Calculated properties

Q: What does DFT-PBE give for wurtz-kesterite SnCoLi₂S₄?
A: The magnetic moment is 0.00 μB per atom.

Q: What does DFT-HSE06 give for AlMg₂KSe₄ (I4̄2m)?
A: The calculated least direct gap is 2.98 eV.

Task: estimate the r2SCAN+D4 result for BiF₅ (bismuth(V) fluoride) (I4/m).
Answer: magnetic moment 0.00 μB per atom

Q: What does DFT-HSE06 give for GaSbO₄ (gallium antimonate) (P2₁/c)?
A: The calculated band gap is 3.10 eV.

Task: estimate the r2SCAN+rVV10 result for ReScF₇ (I4mm).
Answer: calculated least direct gap 1.72 eV

Task: estimate the DFT-r2SCAN result for RuSb (P6₃/mmc).
Answer: magnetic moment 0.00 μB per atom

Task: estimate the DFT-r2SCAN result for Cs₂PdBr₄ (cesium tetrabromopalladate) (C2/m).
Answer: magnetic moment 0.00 μB per atom

Q: What does DFT-r2SCAN give for HfNi3Al2 (P63/mmc)?
A: The calculated band gap is 0.00 eV.

Q: What does DFT-HSE06 give for AlSc₂Te₂Br₅ (C2/m)?
A: The calculated least direct gap is 1.51 eV.

Q: What does HSEsol give for Zr₂BrCl₃ (Pnma)?
A: The calculated least direct gap is 1.14 eV, the density is 4.19 g/cm³ and the energy above competing phases is 31 meV/atom.

Q: What does r2SCAN+D4 give for PBr₃ (phosphorus(III) bromide) (Pnma)?
A: The calculated band gap is 3.37 eV.

Task: estimate the HSEsol result for SnLa₂Se₃ (P4̄m2).
Answer: formation energy -1.83 eV per atom

Task: estimate the DFT-r2SCAN result for Er2RhPtH (P4/mmm).
Answer: formation energy -1.02 eV per atom

Q: What does r2SCAN+D4 give for BiBr (bismuth(I) bromide) (C2/m)?
A: The calculated band gap is 0.90 eV.

Q: What does DFT-HSE06 give for NbAcO₄ (I4₁/a)?
A: The calculated band gap is 6.04 eV.

Task: estimate the DFT-PBE result for Fe₂LaP₂ (I4/mmm).
Answer: volume 15.9 Å³ per atom